First-principles data

rutile SnO2 (P42/mnm), Al_{Sn}–Ga_{Sn}, charge -1, spin 1/2, about Cs symmetry, nucleus: Sn with 6 O at 2.06 to 2.10 Å, 3.69 Å from the atom with the most spin | DD-PBE0 on HSE06 geometries (remark: the isotropic part lacks core polarization) | isotropic component of the tin-119 hyperfine tensor 14.8 MHz | A_dip(¹¹⁹Sn) (A∥ = A_iso + 2A_dip) -0.44 MHz